DFT results

[PBEsol] La5Se2S5 (C2/m): bulk modulus B_0 = 69 GPa